Simulation summary

HSE gives Al on Hf's site next to F on O's site in HfO2 (space group Pca21) (charge +1, spin 1/2, on the O site with 3 Hf at a mean 2.10 Å, about C1 symmetry, nucleus: F with 2 Hf at 2.10 to 2.24 Å and 1 Al at 2.32 Å, part of the defect, 2.92 Å from the atom with the most spin) (remark: a lower, rearranged state exists; the electron may be partly the host's own) an atomic spin population (Voronoi partitioning) of -0.002 electrons.

r2SCAN on HSE06 geometries predicts that the Cl$_{C}$–F$_{i}$ center in 4H-CSi (4H polytype, charge -1, spin 1/2, on the hexagonal site of C, about C1 symmetry, nucleus: C with 4 Si at 1.84 to 1.89 Å, 1.84 Å from the atom with the most spin) has an atomic spin population (Voronoi partitioning) of 0.028 electrons.

DD-PBE0 on HSE06 geometries predicts that interstitial Au in wurtzite GaN (space group P63mc) (charge +2, spin 1/2, about Cs symmetry, nucleus: Ga with 4 N at 1.95 to 1.98 Å, 2.75 Å from the atom with the most spin) has an atomic spin population (Voronoi partitioning) of 0.000 electrons.

DD-PBE0 on HSE06 geometries predicts that Zn on Al's site next to Zr on Al's site in wurtzite AlN (space group P63mc) (charge -1, spin 1/2, about Cs symmetry, nucleus: Al with 4 N at 1.84 to 1.90 Å, 3.26 Å from the atom with the most spin, mean of 2 alike) has an atomic spin population (Voronoi partitioning) of 0.007 electrons.

HSE predicts that the F$_{O}$–Hf$_{Zr}$ center in m-O$_{2}$Zr (charge 0, spin 1/2, on the O site with 3 Zr at a mean 2.09 Å, about C1 symmetry, nucleus: Zr with 7 O at 2.09 to 2.28 Å, 3.37 Å from the atom with the most spin) has an atomic spin population (Voronoi partitioning) of 0.115 electrons, a PAW-sphere s spin population of the atom of 0.008 electrons and an integrated d spin density inside the atomic PAW sphere of 0.081 electrons.

r2SCAN on HSE06 geometries gives the Al$_{Hf}$–F$_{O}$ center in HfO$_{4}$Zr (space group Pc) (polar orthorhombic phase, Hf and Zr in alternate (001) planes, charge +1, spin 1/2, on the O site with 2 Hf and 1 Zr at a mean 2.11 Å, about C1 symmetry, nucleus: F with 1 Hf at 2.08 Å and 1 Zr at 2.21 Å, part of the defect, 2.61 Å from the atom with the most spin) (remark: a lower, rearranged state exists) an atomic spin population (Voronoi partitioning) of 0.005 electrons.

HSE gives the Mg$_{Ga}$–H$_{i}$ center in zinc blende GaP (charge -1, spin 1/2, about Cs symmetry, nucleus: Ga with 4 P at 2.35 to 2.36 Å, 3.87 Å from the atom with the most spin) (remark: this charge is never the stable one) an atomic spin population (Voronoi partitioning) of 0.025 electrons, a PAW-sphere s spin population of the atom of 0.008 electrons, a N$_{p}$↑ − N$_{p}$↓ in the atom's PAW sphere of 0.010 electrons and an integrated d spin density inside the atomic PAW sphere of 0.004 electrons.

DD-PBE0 on HSE06 geometries predicts that the Si$_{N}$–Ti$_{Si}$ center in beta-N$_{4}$Si$_{3}$ (charge 0, spin 1/2, on the N site with 3 Si at a mean 1.73 Å, about Cs symmetry, nucleus: Si with 4 N at 1.71 to 1.75 Å, 3.62 Å from the atom with the most spin, mean of 2 alike) has an atomic spin population (Voronoi partitioning) of 0.002 electrons.